Computed values

Ca-La-Ag compound CaLaAg3 (Cmcm) by r²SCAN => net magnetic moment 0.00 μB per atom